First-principles data

At the HSE level, Se-for-Pt substitution in a freestanding 1T-phase PtSe2 monolayer shows an equilibrium charge state at midgap of 0.00 e, a highest stable charge state of 1 e and a lowest accessible stable charge state q of 0.00 e.
According to r²SCAN, an In atom (neighbours O at 2.05, 2.15, 2.16 and 2.30 Å; H at 1.85 Å; nearest metal In at 3.22 Å; 1.85 Å from the defect) at an O vacancy holding two H (charge 0; as two H on metals; the missing O was bonded to 2 In, 1 Ga and 1 Zn; nearest metals In at 2.1 Å, In at 2.1 Å, Ga at 2.3 Å, Zn at 2.8 Å and Ga at 3.3 Å) in amorphous In-Ga-Zn oxide (In:Ga:Zn = 3:1:2) (remark: such values missed their lab check, which had only other elements; a learned potential made the glass; includes a lasting rearrangement of the glass) has a ¹¹⁵In C_Q of 164 MHz and an EFG asymmetry parameter η of 0.36.
At the scalar-relativistic ωB97M-V level, an isolated pair of neutral I and Ir atoms (lowest electronic state found, relative to the separate atoms) (remark: not checked against measurements) shows a pair interaction energy at an interatomic distance of 0.9 Å of 514.8 eV, a pair interaction energy at an interatomic distance of 1 Å of 326.1 eV and a pair interaction energy at an interatomic distance of 1.1 Å of 209.2 eV.
At the ωB97M-V//PBE0-D3(BJ) level, gaseous MoF5 (10 Pa in N2 diluent (100 Pa)) (remark: not checked against measurements; a ground state's spin is unsure; spin-contaminated) shows a log₁₀ of the equilibrium monomer fraction on a formula-unit basis at 100 °C of -2.3, a log₁₀ of the equilibrium monomer fraction on a formula-unit basis at 200 °C of 0.0, a log₁₀ of the equilibrium monomer fraction on a formula-unit basis at 300 °C of 0.0 and a log₁₀ of the equilibrium monomer fraction on a formula-unit basis at 400 °C of 0.0.
At the HSE06 on r2SCAN geometries level, an In atom (bonded to 6 O; 2.72 Å from the defect) at interstitial H (charge -1; as a hydroxyl; nearest metals Zn at 2.5 Å, Zn at 2.6 Å, In at 2.7 Å, In at 2.9 Å and Zn at 2.9 Å) in In-Ga-Zn oxide (amorphous, 2:1:3 metal atomic ratio) (remark: such values missed their lab check, which had only other elements; a learned potential made the glass; it may ionize in a larger cell; metals trap two of the electrons, and in HSE06 such forms are almost never as stable as charge +1) shows a ¹¹⁵In C_Q of -234 MHz.
According to rev-vdW-DF2, CH3C(N)CHO adsorbed on Cu(111) has a net charge of the adsorbed species by Bader analysis of -0.85 e, a change in work function due to adsorption of one adsorbate per 0.9 nm² of -0.69 eV and a maximum harmonic vibrational wavenumber of the adsorbate of 3019 cm-1.
At the r2SCAN-D4//ωB97X-D3(BJ) level, the gas-phase ion-pair formation e⁻ + Al(iPr)2 → Al(iPr)⁺ + iPr⁻ + e⁻ (remark: not checked against measurements) shows a thermochemical threshold at 0 K of 8.94 eV.
At the PBEsol (partly with r2SCAN force constants) + T-matrix and Boltzmann transport level, interstitial Pt in diamond cubic Si [Fd-3m] (neutral, 1e20 defects/cm³) (remark: the same calculation in r2SCAN missed its lab check; from a small supercell, whose images affect the defect strongly; rough, as an atom is too loosely held to be harmonic; rough, as it relaxed to another structure than r2SCAN's; that move may be an artifact of one k-point; rough, as its distortion may be an artifact of one k-point) shows a phonon thermal conductivity at 300 K with mean free paths limited to 20 nm by boundary scattering of 10.7 W/(m K), a phonon thermal conductivity at 300 K with mean free paths limited to 100 nm by boundary scattering of 18.1 W/(m K) and a phonon thermal conductivity at 300 K with mean free paths limited to 1000 nm by boundary scattering of 24.0 W/(m K).